First-principles data

At the r2SCAN, with PBEsol+U's ε∞ level, O10 U2 Y3 (C2/m, monoclinic) shows a static dielectric constant of 73.